Formula	Symmetry	System	Method	Remark	Formation energy sensitivity to equibiaxial tensile strain in the (001) plane for the defect with charge 0, ∂E_form/∂ε [meV/%]	Formation energy change per unit tensile strain under [100] uniaxial stress, defect charge 0 [meV/%]
ordered Hf0.5Zr0.5O2	No. 7	(C_O–La_Zr) defect complex, an ordered alloy, in its lowest form at each charge	HSE	the supercell may bias an open shell's anisotropy; not checked against measurements	-236	-97